With DD-r2SCAN, we obtain for the strontium-vacancy pair (SrHf–VO) in monoclinic HfO2 (on the O site with 3 Hf neighbours at a mean 2.08 Å, net spin 1 μB at charge -1 and 0 μB at charge -2) (remark: such barriers missed their lab check, and real ones can be far lower) a classical capture barrier from the configuration-coordinate curves (electron capture at charge -1) of 0.01 eV and a Marcus capture barrier (electron capture at charge -1) of 0.00 eV.